{"formula": "the gas-phase reaction Zr(NMe2)3(SH) → Zr(NMe2)3 + SH", "xc": "a collision-limit estimate on ωB97M(2)//PBE0-D3(BJ)", "remark": "not checked against measurements", "maximum possible log10 k∞ at 200 °C, k∞ in s⁻¹": -27.5, "maximum possible log10 k∞ at 300 °C, k∞ in s⁻¹": -19.7, "maximum possible log10 k∞ at 400 °C, k∞ in s⁻¹": -14.2}
{"formula": "amorphous SiO2 with 4.1 OH/nm²", "case": "reaction O-H* + Hf(NMe2)4 → O-Hf(NMe2)3* + HNMe2 (Hf(NMe2)4 = tetrakis(dimethylamido)hafnium) at a full inhibitor layer of butyltrihydroxysilane (bound by Si(nBu)(OH)3 + H* → SiC4H11O2* + H2O; 2.8 per nm²), 1.45 nm² cell", "xc": "r2SCAN+rVV10", "remark": "an unconfirmed saddle; one patch of a glass that a learned potential made; the slab has a lower form", "interatomic distance between the reacting hydrogen and nitrogen atoms at the transition state [angstrom]": 1.05, "interatomic distance between the reacting hafnium and oxygen atoms at the transition state [angstrom]": 3.12, "interatomic distance between the reacting oxygen and hydrogen atoms at the transition state [angstrom]": 1.63, "interatomic distance between the reacting hafnium and nitrogen atoms at the transition state [angstrom]": 2.32}
{"formula": "O interstitial near the amorphous Al2O3/amorphous InGaZn4O7 interface", "case": "2.3 Å into the amorphous Al2O3 from interface 2, bonded to 3 Al at charge 0, bonded to 3 Al at charge -2", "xc": "HISS", "remark": "one site in one model; the defect moves or rebonds away from this site; not converged with the cell's size; the same calculation in HSE06 missed its lab check", "0/-2 trap level above the valence band edge of amorphous InGaZn4O7 [eV]": 2.21}
{"formula": "diamond cubic Si", "case": "complex of carbon at a substitutional site and an interstitial carbon atom, charge 0, spin 1, about D2d symmetry, nucleus: Si with 4 Si at 2.35 Å, 3.43 Å from the atom with the most spin, mean of 8 alike", "xc": "DD-PBE0 on HSE06 geometries", "Voronoi atomic spin population ρ [electrons]": 0.041}
{"formula": "CF4 adsorbed on Rh(111)", "xc": "r2SCAN+rVV10//rev-vdW-DF2", "remark": "the same calculation in rev-vdW-DF2 missed its lab check; the slab's lower magnetic state isn't used", "chemisorption or physisorption energy (negative if bound) [eV]": -0.25, "E_form (ref. HF(g), CH4(g), H2(g)) [eV]": 2.28}
{"formula": "bare Cu(111) slab", "case": "full inhibitor layer of aniline (bound by aniline → C6H6N* + ½ H2), 1.48 nm² cell, 5.4 molecules per nm²", "xc": "r2SCAN+rVV10", "remark": "the full layer is unfavourable at 200 °C and 100 Pa", "largest opening diameter after removal of the most weakly bound molecule [angstrom]": 1.8, "covered area fraction (van der Waals spheres)": 1, "maximum pinhole diameter [angstrom]": 0.1, "mean thickness of the molecular layer, from the surface to each molecule's top atom [angstrom]": 6.4}
{"formula": "Ge-alloyed anatase TiO2 with 6 Ge on the Ti sublattice per 8 formula units", "case": "one quasi-random cell, stress-free, space group C2/m, the ideal anatase cell's axes a ≤ b", "xc": "LDA", "remark": "not checked against measurements", "cell length a [angstrom]": 3.686, "b [angstrom]": 3.699, "c-axis lattice constant [angstrom]": 9.225, "Vf.u. [Å3]": 31.44, "largest cell-angle deviation Δθ_max from 90° [°]": 0.1}
{"formula": "m-ZrO2", "case": "complex of the oxygen self-interstitial and the oxygen self-interstitial, charge +2", "xc": "r²SCAN", "Bader atomic charge at a single Zr site (distance to defect centre: 3.9 Å) [e]": 2.68, "net Bader charge of one oxygen atom located 4.0 Å from the center of the defect, for the lower-valued of 2 kinds of site there [e]": -1.35, "Bader charge of one O atom 4.0 Å from the defect center (higher value of the 2 types at that distance) [e]": -1.28, "Bader atomic charge at a single O site (distance to defect centre: 4.2 Å) [e]": -1.27}
{"formula": "α-AlF3(11-20)", "case": "ligand transfer F* + TiCl4 → Cl* + TiFCl3, which hands Cl to a top Al atom (originally bonded to 5 F), 1.39 nm² cell", "xc": "r2SCAN+rVV10", "remark": "this method missed its lab check on barriers; a higher saddle may lie on the way; a ligand has nearly transferred in the adsorbed state; a lower path may exist", "activation barrier relative to the adsorbed state [eV]": 0.36}
{"formula": "SiClN(CH3)2(a) → N(CH3)2(a) + SiCl(a), NiSi(111), Ni/Si termination", "xc": "harmonic transition-state theory on optB88-vdW//rev-vdW-DF2", "remark": "the same calculation in rev-vdW-DF2 missed its lab check on barriers; the saddle has no imaginary mode on a rigid slab; the barrier may be too low, as DFT didn't follow the whole path", "log10 of the reverse rate constant in s⁻¹ at 300 °C, per site at unit coverages": 4.8}
{"formula": "Au3Lu", "sg": "Pmmn", "case": "r2SCAN structure, axes a < c < b", "xc": "r²SCAN", "mean Fermi velocity vF [×10⁵ m/s]": 8.56}
{"formula": "amorphous Ta2O5 with 4.7 OH per nm²", "case": "reaction MoCl5 → MoCl4* + Cl* at a full inhibitor layer of ethanol (bound by EtOH + OH* → C2H5O* + H2O; 4.7 per nm²), less one molecule per cell,, 1.27 nm² cell", "xc": "r2SCAN+rVV10", "remark": "not checked against measurements; from a constrained structure, not a true saddle; one patch of a glass that a learned potential made; the slab has a lower form", "ETS relative to the separated reactants [eV]": -0.01, "activation energy from the adsorbed state [eV]": 1.17}
{"formula": "gaseous InMe2(SMe)⁺", "case": "doublet, cation of: (methanethiolato)dimethylindium", "xc": "ωB97X-D3(BJ)", "zero-point energy [eV]": 3.001}
{"formula": "amorphous Al2O3 with 7.2 OH per nm²", "case": "MoCl5 adsorbed on a full inhibitor layer of 1,3-diisopropylimidazol-2-ylidene (bound by IiPr → IiPr*; 0.9 per nm²), 1.11 nm² cell, gas at 10 Pa", "xc": "transition-state theory on HSE06-D3(BJ)//r2SCAN+rVV10", "remark": "not checked against measurements; one patch of a glass that a learned potential made; the slab has a lower form; with estimated vibrations", "log10 θeq of the intact molecule at 400 °C, neglecting reactions": -0.2}
{"formula": "ligand redistribution SiH2I2(g) + Zn(C2H5)2(g) → SiHI2CH2CH3(g) + ZnH(C2H5)(g)", "xc": "CCSD(T)//ωB97X-D3(BJ)", "remark": "not checked against measurements", "ΔH_rxn at 298 K [kJ/mol]": -34.9}
{"formula": "InGaZnO4 quenched into the amorphous state at 3 K ps⁻¹", "case": "O atom (bonded to 2 Ga and 1 Zn; 3.80 Å from the defect) at interstitial H (charge +1; as a hydroxyl; nearest metals Zn at 2.4 Å, In at 2.6 Å, In at 2.7 Å, In at 2.8 Å and In at 2.8 Å)", "xc": "r²SCAN", "remark": "not checked against measurements; a learned potential made the glass; without the cell's charged background, about 0.2 eV higher per unit of positive charge; with the core hole its sign may differ", "ΔEB(O 1s, initial state) with respect to the pristine-film O average [eV]": 0.10, "initial-state ΔBE(O 1s) vs. the same atom without the defect [eV]": 0.08}
{"formula": "bare W(110)", "case": "ordered monolayer of the alkyne C6H10 (R-C≡CH → RCC* + ½ H2, R = butyl), 4.04 molecules per nm², 2 per cell", "xc": "optB88-vdW on rev-vdW-DF2 geometries", "remark": "not checked against measurements; noisy by about 0.05 eV", "φ (uncoated substrate) [eV]": 5.07}
{"formula": "reaction Ti(CH3)2Cp2* → Ti(cyclo[CCHCHCHCH])(CH3)2(Cp)* + H* on Si-terminated C54-TiSi2(111) precovered with 17.6 Ti per nm²", "case": "1.82 nm² cell", "xc": "r2SCAN+rVV10//rev-vdW-DF2", "remark": "the same calculation in rev-vdW-DF2 missed its lab check on clean surfaces' barriers; may include the slab's own magnetism; the program warned about an electronic state; the barrier may be too low, as DFT didn't follow the whole path", "ETS relative to the gas-phase reactant [eV]": -3.01}
{"formula": "amorphous Si3N4 with 4.3×10¹⁴ cm⁻² NH2 and 4.3×10¹⁴ cm⁻² NH", "case": "dichlorobis(cyclopentadienyl)hafnium adsorbed on a full inhibitor layer of acetic acid (bound by AcOH + NH2* → C2H3O2* + NH3; 4.3 per nm²), 1.16 nm² cell", "xc": "optB88-vdW//r2SCAN+rVV10", "remark": "not checked against measurements; one patch of a glass that a learned potential made; the slab has a lower form", "molecular ΔE_ads (negative for binding) [eV]": -1.12}
{"formula": "Ni3Si", "sg": "Pm-3m", "case": "1/6[11-2](111) slip, between atomic planes 2.00 Å apart", "xc": "RPBE on r2SCAN geometries", "remark": "not checked against measurements", "generalised stacking fault energy at complete slip, with relaxation restricted to the normal direction [mJ/m²]": 604}
{"formula": "gas-phase dissociative electron attachment e⁻ + ZrEtCl3 → ZrEtCl2 + Cl⁻", "xc": "r2SCAN-D4//ωB97X-D3(BJ)", "remark": "not checked against measurements", "reaction threshold energy from thermochemistry at 0 K [eV]": 1.51}
{"formula": "interstitial F at the Σ11 (113)[1-10] symmetric tilt grain boundary in fluorite CoSi2", "case": "1.07 solute atoms per nm²", "xc": "r²SCAN", "shortest fluorine-silicon distance [angstrom]": 1.74, "solute-induced expansion normal to the boundary (relative to the clean boundary) [angstrom]": 0.01}
{"formula": "amorphous HfO2 with 6.7 OH per nm²", "case": "surface Hf atom (bonded to 6 O, and to O of the adsorbate; 3.0 Å below the adsorbate-free surface's top heavy atom) beside intact adsorbed H2O, coverage 0.84 per nm²", "xc": "HSE06 ΔSCF on r2SCAN+rVV10 geometries", "remark": "its lab check passed, but had no case like this; one small patch, and a learned potential made the glass; less sure for a transition metal in a compound", "Hf 4f7/2 binding energy shift relative to the substrate peak [eV]": 0.40}
{"formula": "the reaction Ir(acac)(CO)2* → Ir(acac)(CO)* + CO* on Ir(111) precovered with 6.2 CH3 per nm²", "case": "1.61 nm² cell, acac: acetylacetonate", "xc": "rev-vdW-DF2", "remark": "this method missed its lab check on clean surfaces' barriers", "ETS − EIS, with the adsorbed reactant as initial state [eV]": 0.41, "ETS relative to the gas-phase reactant [eV]": -1.30, "change in transition-state energy from the clean surface, with both energies relative to the gas [eV]": 1.27}
{"formula": "MoSi2", "sg": "I4/mmm", "case": "free-standing 0.82 nm diameter [110] nanowire, 18 atoms per repeat, as Mo6Si12, 300 K, current along the wire", "xc": "r²SCAN", "remark": "not checked against measurements; magnetic here, unlike the bulk, perhaps spuriously; functionals differ widely on its moments; its moments gain little, and may vanish with more k-points", "ballistic Landauer conductance at μ − EF = -0.2 eV [G₀]": 4.03, "ballistic Landauer conductance at μ − EF = -0.1 eV [G₀]": 4.70, "ballistic Landauer conductance at μ − EF = +0.1 eV [G₀]": 4.46, "ballistic Landauer conductance at μ − EF = +0.2 eV [G₀]": 3.78}
{"formula": "reaction H2* + F* → HF* + H* on Mo(111)", "xc": "harmonic transition-state theory on rev-vdW-DF2", "remark": "this method missed its lab check on barriers; only an estimate, as no saddle converged", "200 °C forward rate constant per site at unit coverages, log10(k/s⁻¹)": 6.0, "300 °C forward rate constant per site at unit coverages, log10(k/s⁻¹)": 7.3, "400 °C forward rate constant per site at unit coverages, log10(k/s⁻¹)": 8.1, "log10 of the reverse rate constant in s⁻¹ at 300 °C, per site at unit coverages": 12.7}
{"formula": "hydrolysis of the B-O bond in B(OH)F-OSi(OH)3 (a borosilicate glass cluster model) by water in aqueous solution", "case": "3 further explicit waters, in pure water, associative path", "xc": "DLPNO-CCSD(T)/CBS//B3LYP-D4 plus ωB97M-V/SMD solvation", "remark": "this method missed its lab check; the change with temperature is unreliable", "common logarithm of the transition-state theory (TST) rate per bond per second in pure water at 80 °C": 5.9, "common logarithm of the transition-state theory (TST) rate per bond per second in pure water at 160 °C": 5.5}
{"formula": "tetragonal SnO", "case": "fluorine substituting for oxygen", "xc": "HSE06 + a hydrogenic model with r2SCAN's band mass", "remark": "an unsure finite-size correction; this method missed its lab check", "charge-state transition level (0/+1) referenced to the VBM [eV]": 0.33, "charge-state transition level (0/+1) under the CBM [eV]": 0.01}
{"formula": "rutile SnO2", "sg": "P42/mnm", "case": "oxygen vacancy, charge +1, spin 1/2, about C2v symmetry, nucleus: Sn with 6 O at 2.05 to 2.09 Å, 4.82 Å from the atom with the most spin, mean of 4 alike", "xc": "PBEsol on HSE06 geometries", "Voronoi atomic spin population ρ [electrons]": 0.004}
{"formula": "gas-phase reaction ZrCl3(NEt2) → ZrHCl3 + EtN=CHMe", "xc": "transition-state theory on r2SCAN-D4//PBE0-D3(BJ)", "remark": "not checked against measurements; the saddle lies below the separated products", "log10 of the high-pressure-limit unimolecular rate constant k∞ in s⁻¹ at 200 °C": -5.3, "log10 of the high-pressure-limit unimolecular rate constant k∞ in s⁻¹ at 300 °C": -2.0, "log10 of the high-pressure-limit unimolecular rate constant k∞ in s⁻¹ at 400 °C": 0.3}
{"formula": "TiBr3 adsorbed on Al-terminated γ-TiAl(110)", "xc": "rev-vdW-DF2", "change in zero-point energy upon adsorption [eV]": 0.02, "q_ads (Bader) [e]": -0.94, "ΔΦ upon adsorption (1 adsorbate per 1.37 nm²) [eV]": 0.32, "upper end of the adsorbate's harmonic vibrational spectrum [cm-1]": 273}
{"formula": "gas-phase ion-pair formation e⁻ + SiH2(iPr) → SiH(iPr)⁺ + H⁻ + e⁻", "xc": "ωB97M-V//ωB97X-D3(BJ)", "remark": "not checked against measurements", "reaction threshold energy from thermochemistry at 0 K [eV]": 9.88}